DFT results

Calculations on Ba2NF (R-3m) (at 8 GPa) with BEEF-vdW yield a mean atomic volume of 20.9 Å3/atom. Calculations on TaMn (Pm$\bar{3}$m, no. 221) with r²SCAN yield a mean atomic volume of 14.1 Å3/atom. Calculations on Ni$_2$Ag$_2$SnSb (P4mm, no. 99) with GGA-PBEsol yield a mean atomic volume of 16.6 Å3/atom. Calculations on HgHBr (P1) with GGA-PBEsol yield a mean atomic volume of 27.5 Å3/atom. Calculations on ZnSb$_2$ (Pna2$_1$, no. 33) with r²SCAN+rVV10 yield a mean atomic volume of 30.6 Å3/atom. With r²SCAN+D3(BJ), we obtain for LiYSSe (R3m) a mean atomic volume of 21.3 Å3/atom. With HSE, we obtain for B$_2$NSb (R3m, no. 160) a mean atomic volume of 11.9 Å3/atom. Calculations on In$_4$NPAs$_2$ (R3m, no. 160) (-1% strain applied along the [1$\bar{1}$00] axis) with GFN1-xTB (tight binding) yield a mean atomic volume of 24.4 Å3/atom.